Calculated properties

With r2SCAN+rVV10, we obtain for R-3m Sb(0001) on Im-3m Cr(111) a work of separation (WoS) of 2.51 J m-2, a minimum atom–atom distance between film and substrate of 2.66 angstrom and a work function of Sb minus that of Cr of 0.259 eV.
Calculations on Pnnm Ti2Se(100) on P63mc CdS(11-20) with r2SCAN+rVV10 (remark: this method failed a lab check: work of separation) yield a work of separation (WoS) of 2.15 J m-2.